According to PBEsol+DMFT, the (11-20) face of La2NiO6Ti (space group R-3) (slab thickness = 5.6 Å) (remark: not the ground state) has a maximum dynamically screened moment of a d shell in the paramagnetic state of 1.849 Bohr magnetons and a largest instantaneous d-shell magnetic moment of 1.899 Bohr magnetons. According to PBEsol+DMFT, Mo at the Ta position in IrSiTa (space group Pnma) (site fraction 1/8) has a maximum dynamically screened moment of a d shell in the paramagnetic state of 0.275 Bohr magnetons and a largest instantaneous d-shell magnetic moment of 1.786 Bohr magnetons. At the PBEsol+DMFT level, Pb at the Al position (8-fold site) in Al4Co2NiRh (space group R-3m) (25% Pb doping) shows a maximum dynamically screened moment of a d shell in the paramagnetic state of 0.453 Bohr magnetons and a largest instantaneous d-shell magnetic moment of 1.390 Bohr magnetons. At the PBEsol+DMFT level, Ca3MnCo2Ru3P6 (space group F222) shows a maximum dynamically screened moment of a d shell in the paramagnetic state of 0.325 Bohr magnetons, a largest instantaneous d-shell magnetic moment of 1.919 Bohr magnetons and a m*/m_band of 1.207. At the PBEsol+DMFT level, the (100) face of AlCoNiRu (space group I-4m2) (slab thickness = 7.2 Å) shows a maximum dynamically screened moment of a d shell in the paramagnetic state of 1.127 Bohr magnetons, a largest instantaneous d-shell magnetic moment of 1.687 Bohr magnetons and a m*/m_band of 2.078. According to PBEsol+DMFT, FeF2 (space group Pa-3) has a maximum dynamically screened moment of a d shell in the paramagnetic state of 3.923 Bohr magnetons and a largest instantaneous d-shell magnetic moment of 3.933 Bohr magnetons. According to PBEsol+DMFT, P at the Se position (site 3 of 4) in Mn3Se4Te2 (space group P3m1) (site fraction 1/16) has a maximum dynamically screened moment of a d shell in the paramagnetic state of 3.276 Bohr magnetons and a largest instantaneous d-shell magnetic moment of 3.492 Bohr magnetons. At the PBEsol+DMFT level, a neutral Ir antisite on the Ga site in CoGa2Ir (space group Fm-3m) (calculated in a cell of 32 atoms) shows a maximum dynamically screened moment of a d shell in the paramagnetic state of 0.549 Bohr magnetons and a largest instantaneous d-shell magnetic moment of 1.477 Bohr magnetons. At the PBEsol+DMFT level, pseudolyonsite (Cu3O8V2) (remark: not the ground state) shows a maximum dynamically screened moment of a d shell in the paramagnetic state of 0.877 Bohr magnetons and a largest instantaneous d-shell magnetic moment of 0.964 Bohr magnetons. At the PBEsol+DMFT level, Heusler FeCo2Ge (space group Fm-3m) shows a maximum dynamically screened moment of a d shell in the paramagnetic state of 2.539 Bohr magnetons and a largest instantaneous d-shell magnetic moment of 2.736 Bohr magnetons. According to PBEsol+DMFT, Mn substituting for Ru in PrRu4As12 (space group Im-3) (1 in 8) has a maximum dynamically screened moment of a d shell in the paramagnetic state of 2.521 Bohr magnetons and a largest instantaneous d-shell magnetic moment of 2.862 Bohr magnetons. At the PBEsol+DMFT level, a thin (11-20)-oriented layer of CuGaMn (around 8 Å in thickness) shows a maximum dynamically screened moment of a d shell in the paramagnetic state of 3.529 Bohr magnetons and a largest instantaneous d-shell magnetic moment of 3.673 Bohr magnetons. According to PBEsol+DMFT, Co3Fe5 (space group I4/mmm) has a maximum dynamically screened moment of a d shell in the paramagnetic state of 2.277 Bohr magnetons and a largest instantaneous d-shell magnetic moment of 2.598 Bohr magnetons. At the PBEsol+DMFT level, substitutional Ta in bcc Fe (3.12% Ta doping) shows a maximum dynamically screened moment of a d shell in the paramagnetic state of 1.827 Bohr magnetons and a largest instantaneous d-shell magnetic moment of 2.360 Bohr magnetons. At the PBEsol+DMFT level, the (110) face of CoHfIrSc (space group F-43m) (slab thickness = 6.7 Å) shows a maximum dynamically screened moment of a d shell in the paramagnetic state of 0.408 Bohr magnetons, a largest instantaneous d-shell magnetic moment of 1.507 Bohr magnetons and a m*/m_band of 1.323. According to PBEsol+DMFT, FeO4Se (space group Pmn21) (remark: not the ground state) has a maximum dynamically screened moment of a d shell in the paramagnetic state of 3.876 Bohr magnetons and a largest instantaneous d-shell magnetic moment of 3.894 Bohr magnetons. At the PBEsol+DMFT level, a thin (100)-oriented layer of CrRh8 (≈8-Å-thick layer, film plane {110} in the underlying cubic frame, outermost Rh exchanged for Ir) shows a maximum dynamically screened moment of a d shell in the paramagnetic state of 0.469 Bohr magnetons, a largest instantaneous d-shell magnetic moment of 2.147 Bohr magnetons and a m*/m_band of 1.160. At the PBEsol+DMFT level, a neutral Mo antisite on the Pt site in Co4MoPt (space group F-43m) (calculated in a cell of 24 atoms) shows a maximum dynamically screened moment of a d shell in the paramagnetic state of 0.521 Bohr magnetons and a largest instantaneous d-shell magnetic moment of 1.822 Bohr magnetons. At the PBEsol+DMFT level, the (11-20) surface of Mn3Fe2Co2 (space group R-3m) (6.1 Å film) shows a maximum dynamically screened moment of a d shell in the paramagnetic state of 3.248 Bohr magnetons and a largest instantaneous d-shell magnetic moment of 3.492 Bohr magnetons. At the PBEsol+DMFT level, CoO12Te4Zn3 (space group P-1) shows a maximum dynamically screened moment of a d shell in the paramagnetic state of 2.890 Bohr magnetons and a largest instantaneous d-shell magnetic moment of 2.912 Bohr magnetons. According to PBEsol+DMFT, CrGa2Ir (space group Fm-3m) has a maximum dynamically screened moment of a d shell in the paramagnetic state of 3.060 Bohr magnetons and a largest instantaneous d-shell magnetic moment of 3.381 Bohr magnetons. At the PBEsol+DMFT level, Co3Cu5Pt (space group Fmm2) shows a maximum dynamically screened moment of a d shell in the paramagnetic state of 1.440 Bohr magnetons, a largest instantaneous d-shell magnetic moment of 1.790 Bohr magnetons and a m*/m_band of 4.967. According to PBEsol+DMFT, CoNi2Pt (space group I4/mmm) has a maximum dynamically screened moment of a d shell in the paramagnetic state of 1.291 Bohr magnetons, a largest instantaneous d-shell magnetic moment of 1.775 Bohr magnetons and a m*/m_band of 2.500. According to PBEsol+DMFT, a neutral P interstitial in NiHfP2 (space group P4/nmm) (32-atom cell) has a maximum dynamically screened moment of a d shell in the paramagnetic state of 0.030 Bohr magnetons and a largest instantaneous d-shell magnetic moment of 0.960 Bohr magnetons. According to PBEsol+DMFT, the (311) face of L12 Fe3Ga (slab thickness = 5.4 Å) has a maximum dynamically screened moment of a d shell in the paramagnetic state of 2.528 Bohr magnetons and a largest instantaneous d-shell magnetic moment of 2.736 Bohr magnetons. At the PBEsol+DMFT level, a thin (0001)-oriented layer of Co2Se3 (around 10 Å in thickness) shows a maximum dynamically screened moment of a d shell in the paramagnetic state of 0.733 Bohr magnetons, a largest instantaneous d-shell magnetic moment of 1.573 Bohr magnetons and a m*/m_band of 1.553. According to PBEsol+DMFT, Cr at the Fe position in CuAl2-type FeGe2 (site fraction 1/8) has a maximum dynamically screened moment of a d shell in the paramagnetic state of 0.899 Bohr magnetons and a largest instantaneous d-shell magnetic moment of 1.969 Bohr magnetons. According to PBEsol+DMFT, Fe at the Co position in CaCoGe2Ni (space group I-4m2) (site fraction 1/5) has a maximum dynamically screened moment of a d shell in the paramagnetic state of 0.705 Bohr magnetons and a largest instantaneous d-shell magnetic moment of 1.871 Bohr magnetons. At the PBEsol+DMFT level, MnAuSe4 (space group P2/m) shows a maximum dynamically screened moment of a d shell in the paramagnetic state of 2.448 Bohr magnetons and a largest instantaneous d-shell magnetic moment of 2.837 Bohr magnetons. At the PBEsol+DMFT level, Mn at the Fe position in Fe4HfMg (space group F-43m) (site fraction 1/16) shows a maximum dynamically screened moment of a d shell in the paramagnetic state of 1.350 Bohr magnetons and a largest instantaneous d-shell magnetic moment of 2.377 Bohr magnetons. According to PBEsol+DMFT, Mn substituting for Cr in CrAl3 (space group I4/mmm) (1 in 8) has a maximum dynamically screened moment of a d shell in the paramagnetic state of 1.998 Bohr magnetons and a largest instantaneous d-shell magnetic moment of 2.562 Bohr magnetons. At the PBEsol+DMFT level, a (100) film of SrCuO2 (about 9 Å thick, with Zn for the outermost Cu) shows a maximum dynamically screened moment of a d shell in the paramagnetic state of 0.381 Bohr magnetons, a largest instantaneous d-shell magnetic moment of 0.902 Bohr magnetons and a m*/m_band of 1.645.